DFT results

compound & method & remark & static dielectric constant \\
\hline
melt-quenched amorphous Si-K-P-O (cation ratio Si:K:P = 50:28:22) & DFT (r2SCAN) & a learned potential made the glass & 5.03 \\
melt-quenched amorphous germanium-tellurium-selenium (16 at.% Ge, 34 at.% Te and 50 at.% Se) & DFT (r2SCAN) & a learned potential made the glass & 14.9 \\